hexagonal lanthana, Fe_i by the study of a defect (r²SCAN, against HSE06's band edges) → defect formation energy at mid-gap under the most favorable growth conditions 2.92 eV, energy to form the interstitial from its elemental reservoir at a mid-gap Fermi level 2.92 eV
HgMgTe2 (R3m), S_i by the study of a defect (r²SCAN+rVV10, against HSE06's band edges) → defect formation energy at mid-gap under the most favorable growth conditions 1.70 eV, energy to form the interstitial from its elemental reservoir at a mid-gap Fermi level 0.27 eV